With rev-vdW-DF2, we obtain for the reaction Ti(N(CH3)2)Cl* → TiCl* + N(CH3)2* on Si/Ti-terminated Ti5Si3(0001) (remark: the program warned about an electronic state) a Ti-N distance in the transition state (breaking bond) of 3.30 Å, a magnitude of the transition state's imaginary frequency (rigid slab) of 37 cm-1, a net Bader charge on the adsorbate in the transition state of -0.15 e and a zero-point correction to the forward barrier of -0.01 eV.